Simulation summary

[LDA] post-perovskite magnesium metagermanate, under biaxial strain of +1% in the (001) plane: conduction-band effective mass = 0.29 mₑ
[SCAN] BaScGeF (P4/nmm): conduction-band effective mass = 2.34 mₑ
[PBEsol] Ti2GeSiO8 (I-4), on the lattice of Hf2GeSiO8 (remark: doubtful): conduction-band effective mass = 2.52 mₑ
[HSE06] NaInSe2 (I-42d), at the lattice parameters of NaInS2: conduction-band effective mass = 0.23 mₑ